Task: estimate the r²SCAN result for vacancy-compensated antipolar Pbca-Hf0.5Zr0.5O2 (12.5 cation% Gd, 6.25 cation% Ti, 3.12% of O sites vacant) (zero external stress, random alloy modelled by one Hf13Zr13Gd4Ti2O62 SQS) (remark: not checked against measurements).
Answer: shortest edge of the pseudocubic cell 5.074 Å, middle edge of the pseudocubic cell 5.136 Å and longest edge of the pseudocubic cell 5.265 Å

Q: What does r2SCAN + Boltzmann transport with a constant mean free path give for Pd13Tl9 (P-3m1) (r2SCAN structure) (remark: this method missed its lab check; a component's sign depends on the scattering that is assumed; the bands' parts of the mean Hall coefficient nearly cancel, so unequal scattering could change even its sign)?
A: The ordinary weak-field Hall coefficient at 295 K (negative if electron-like) (field along a) is -4.72 ×10⁻¹⁰ m³/C, the ordinary weak-field Hall coefficient at 295 K (negative if electron-like) (field along c) is 3.87 ×10⁻¹⁰ m³/C and the ordinary weak-field Hall coefficient at 295 K (negative if electron-like) (averaged over directions) is -1.86 ×10⁻¹⁰ m³/C.

Task: estimate the r2SCAN+rVV10 result for pseudomorphic Os on Ir(111) (1 monolayer).
Answer: work function 5.63 eV, shortest distance from the first layer to substrate Ir 2.63 Å, Bader charge per atom of the first layer 0.04 e, magnitude of the top layer's Hirshfeld spin moment per atom 0.00 μB and top layer's d-band centre relative to the Fermi level -1.74 eV

Q: What does r2SCAN with half a core hole give for an O atom (neighbours Ga at 1.89 Å (which has 5 O), In at 2.03 Å (4 O), In at 2.17 Å (5 O); 2.61 Å from the defect) at an O vacancy (charge +2; the missing O was bonded to 4 In; nearest metals In at 2.4 Å, Ga at 2.4 Å, In at 2.6 Å, In at 2.7 Å and In at 2.7 Å) in amorphous phase of In-Ga-Zn-O with 3:1:1 cation stoichiometry (remark: such values missed their lab check; a learned potential made the glass; the structure isn't a minimum in HSE06)?
A: The shift of the onset of the O K-edge absorption (relative to the same atom without the defect) is -0.33 eV and the shift of the centroid of the O K-edge absorption (relative to the same atom without the defect) is -0.26 eV.

Task: estimate the HSE06 on r2SCAN geometries result for an O atom (bonded to 1 In, 1 Ga and 2 Zn at 1.88 to 2.39 Å) in amorphous phase of In-Ga-Zn-O with 1:2:1 cation stoichiometry (pristine structure from quench run 2) (remark: such values missed their lab check; a learned potential made the glass; the sign means little, as η is near 1).
Answer: quadrupole coupling C_Q of ¹⁷O -2.28 MHz

Q: What does HSE06 at r2SCAN's lattice give for the F(C)-V(C) complex in 4H-silicon carbide (4H polytype, charge +1, Cs symmetry, atom: the defect's F, with 1 Si as neighbours)?
A: The single-atom (Einstein) wavenumber (stiffest axis, with all other atoms held) is 589 cm-1.

Task: estimate the r2SCAN+rVV10 result for a substrate-free Hf0.5Zr0.5O2 film 8 cation layers thick, cut parallel to the (112) plane of the tetragonal P42/nmc crystal (indices defined for lattice constants 3.6, 3.6, 5.2 Å, hafnium and zirconium occupying alternate planes, double-sided adsorption with 3 HF per side in a 37 Å² cell) (remark: not checked against measurements; it may have no barrier to the lower form; sensitive to the arrangement of H; only metastable; the k-mesh can miss a band edge).
Answer: electron affinity (from the bulk band edge, mean of both faces) 3.04 eV

Task: estimate the r2SCAN+rVV10//rev-vdW-DF2 result for Al–Cl bond cleavage in adsorbed AlCl on Ni(111), leaving Al* and Cl* (remark: this method puts whole depositions too far uphill).
Answer: reaction energy (each species adsorbed separately) 0.47 eV

Task: estimate the transition-state theory on rev-vdW-DF2//r2SCAN+rVV10 result for the reaction [C2H3O2]* + Ru(PhEt)(Et-chd) → [C2H3O2]Ru(PhEt)* + Et-chd (Ru(PhEt)(Et-chd) = (1-ethyl-1,4-cyclohexadiene)(ethylbenzene)ruthenium) at a full inhibitor layer of acetic acid (bound by AcOH + OH* → C2H3O2* + H2O; 3.4 per nm²) on a-SiO2 slab with 4.1 surface OH per nm² (10 Pa gas pressure, 1.45 nm² cell) (remark: not checked against measurements; from a constrained structure, not a true saddle; one patch of a glass that a learned potential made; the products lie above the transition state; the slab has a lower form; with estimated vibrations).
Answer: log10 of the net rate per site in s⁻¹, ignoring competing reactions (150 °C) -23.2, log10 of the net rate per site in s⁻¹, ignoring competing reactions (250 °C) -19.1 and log10 of the net rate per site in s⁻¹, ignoring competing reactions (350 °C) -16.3

Q: What does r2SCAN + T-matrix and Boltzmann transport give for Bi(Si) in Si (silicon) (charge state +1, free-carrier scattering neglected, defect concentration 1 × 10²⁰ cm⁻³) (remark: this method missed its lab check on dopants that give free carriers)?
A: The reduction of the lattice thermal conductivity at 300 K is 64 % and the added thermal resistivity at 300 K is 11 m K/kW.

Q: What does r²SCAN give for an O atom (bonded to 1 In, 2 Ga and 1 Zn; 2.89 Å from the defect) at interstitial H (charge -1; as H on metal; nearest metals Zn at 1.7 Å, In at 1.9 Å, Zn at 2.6 Å, Ga at 2.8 Å and Ga at 3.0 Å) in a-InGaZnO4 model prepared by cooling at 270 K/ps (remark: such values missed their lab check; a learned potential made the glass; usually not the lowest form at this charge)?
A: The quadrupole coupling C_Q of ¹⁷O is -1.95 MHz and the field-gradient asymmetry η is 0.69.

Task: estimate the LC-ωPBE-D3(BJ)/SMD//B3LYP-D4 result for F⁻-induced Ge–O bond scission in the GeO2 model cluster GeCl3-OGeH3 in water (3 added explicit waters, c(etchant) = 1 mol/L, along the associative path) (remark: this method missed its lab check; the change with temperature is unreliable; rough, as its top isn't a saddle).
Answer: log10 of the Eyring rate per bond in s⁻¹ (80 °C, 1 mol/L of etchant) 4.7